AM05 predicts that NaRhCl6 (R-3, No. 148) has a calculated energy gap of 0.00 eV.